First-principles data

We ran GFN1-xTB (tight binding) on monoclinic HfSi₂N₄ (Pm) (-3% [010] uniaxial strain, lateral dimensions fixed) and found that its energy relative to the unstrained cell is 10.90 meV/atom and its uniaxial stress, positive in tension is -9.588 GPa.
We ran SevenNet-l3i5 (machine-learned potential) on monoclinic Mo₂WTa (P2/m) ((001)-plane biaxial strain: -1%) and found that its energy relative to the unstrained cell is 3.248 meV/atom and its mean in-plane stress, positive in tension is -3.219 GPa.
When NiAs-type MnTe ((0001)-plane biaxial strain: +1.6%) is calculated with SevenNet-0 (machine-learned potential) (remark: doubtful: it relaxed to a cell whose proportions differ from the given one's by over 8%), the energy relative to the unstrained cell is 3.615 meV/atom and the mean in-plane stress, positive in tension is 1.577 GPa.
When orthorhombic W₂NbZrN₄ (Pmm2) ((001)-plane biaxial strain: -1%) is calculated with r2SCAN (remark: doubtful), the energy relative to the unstrained cell is 4.709 meV/atom.
We ran PET-OMAD-S (machine-learned potential) on monoclinic GaTl₂InSe₄ (P2/m) ((001)-plane biaxial strain: +0.5%) and found that its energy relative to the unstrained cell is 0.331 meV/atom and its mean in-plane stress, positive in tension is 0.420 GPa.
When orthorhombic Mo₄Ta₃Ti (Cmm2) (+1% biaxial strain in (010), no Poisson relaxation) is calculated with EAM (force field), the energy relative to the unstrained cell is 4.783 meV/atom and the mean in-plane stress, positive in tension is 4.487 GPa.
When Bi2FeAlO6 (R3) (+3% biaxial strain in the (0001) plane, other dimensions held) is calculated with MACE-MPA-0 (machine-learned potential) (remark: not the ground state), the energy relative to the unstrained cell is 20.91 meV/atom and the mean in-plane stress, positive in tension is 8.480 GPa.
We ran r2SCAN on antiperovskite InTi₃N (+1.5% [110] uniaxial strain) and found that its energy relative to the unstrained cell is -1.671 meV/atom and its uniaxial stress, positive in tension is 0.115 GPa.
When Sb4Se3SI4 (Pm) (+2% uniaxial strain along [100]) is calculated with r2SCAN (remark: doubtful: it includes the strain energy of another functional's geometry), the energy relative to the unstrained cell is -3.973 meV/atom.
When orthorhombic Ga₃P₂As (Imm2) (-2.4% [001] uniaxial strain) is calculated with GFN1-xTB (tight binding), the energy relative to the unstrained cell is 2.712 meV/atom and the uniaxial stress, positive in tension is -1.535 GPa.
When a sheet of Ga4Te2SeS (+2.4% biaxial strain in its plane) is calculated with LDA, the energy relative to the unstrained cell is 9.097 meV/atom and the mean in-plane stress, positive in tension is 1.951 N/m.
We ran PET-OMat-S+D3(BJ) (machine-learned potential) on orthorhombic Zn₂CdCaO₄ (Amm2) ((010)-plane biaxial strain: +3%) and found that its energy relative to the unstrained cell is 13.21 meV/atom and its mean in-plane stress, positive in tension is 4.651 GPa.
We ran RPBE on tetragonal CuNaO (I4/mmm) ((001)-plane biaxial strain: -3.6%) and found that its energy relative to the unstrained cell is 15.29 meV/atom and its mean in-plane stress, positive in tension is -4.404 GPa.
We ran PBE on monoclinic SnTi₂Pb₃O₉ (Cm) (-3% [001] uniaxial strain) and found that its energy relative to the unstrained cell is 3.944 meV/atom and its uniaxial stress, positive in tension is -2.640 GPa.
We ran GFN1-xTB (tight binding) on TiO₂-II (Pbcn) (+1.6% [001] uniaxial strain, lateral dimensions fixed) and found that its energy relative to the unstrained cell is 2.088 meV/atom and its uniaxial stress, positive in tension is 4.437 GPa.
When chalcopyrite ZnSnP2 (I-42d) (+3% uniaxial strain along [001]) is calculated with PBEsol, the energy relative to the unstrained cell is 4.635 meV/atom and the uniaxial stress, positive in tension is 2.322 GPa.
When rhombohedral Pb₂SSe (R3̄m) (+3% biaxial strain in (112̄0), no Poisson relaxation) is calculated with PET-OMAD-S (machine-learned potential), the energy relative to the unstrained cell is 16.31 meV/atom and the mean in-plane stress, positive in tension is 3.022 GPa.
We ran PET-OMAD-S (machine-learned potential) on monoclinic Bi₂Sn₄Cu₅Au (Cm) (-2.25% biaxial strain in (001), no Poisson relaxation) and found that its energy relative to the unstrained cell is 12.21 meV/atom and its mean in-plane stress, positive in tension is -4.660 GPa.
We ran EAM (force field) on tetragonal NiCo₄Fe₅ (P4/mmm) ((001)-plane biaxial strain: -0.5%) and found that its energy relative to the unstrained cell is 0.200 meV/atom and its mean in-plane stress, positive in tension is -0.554 GPa.
We ran MACE-MPA-0 (machine-learned potential) on Suzuki phase MnNa₆Cl₈ (-1.5% [110] uniaxial strain) and found that its energy relative to the unstrained cell is 0.498 meV/atom and its uniaxial stress, positive in tension is -0.439 GPa.
When monoclinic Sn₂Cu₃Ag₃ (Pm) ((001)-plane biaxial strain: +3%) is calculated with PET-OMAD-S (machine-learned potential), the energy relative to the unstrained cell is 11.51 meV/atom and the mean in-plane stress, positive in tension is 3.617 GPa.
When cubic AgBa₂Sb (Fm3̄m) ((110)-plane biaxial strain: +1%) is calculated with PBE, the energy relative to the unstrained cell is 1.159 meV/atom and the mean in-plane stress, positive in tension is 0.543 GPa.
We ran MACE-MPA-0 (machine-learned potential) on InTlS₂-III ((112̄0)-plane biaxial strain: -1%) and found that its energy relative to the unstrained cell is 1.169 meV/atom and its mean in-plane stress, positive in tension is -0.766 GPa.
We ran r2SCAN on orthorhombic SnSi₃Ge₄ (Amm2) ((001)-plane biaxial strain: -1.2%) and found that its energy relative to the unstrained cell is 3.224 meV/atom and its mean in-plane stress, positive in tension is -1.787 GPa.